Simulation summary

When a (001)-oriented tetragonal magnesium cadmium selenide Mg2Cd3Se5 surface (I-4m2) (outermost layer half a layer of Cd, subsurface Se and Cd, from the bulk band edges) is calculated with HSE, the ionization energy is 6.1 eV.

When a (001)-oriented orthorhombic In4As3P surface (Pmm2) (outermost layer In, subsurface 2 As, from the bulk band edges) is calculated with r2SCAN+rVV10, the ionization energy is 5.0 eV.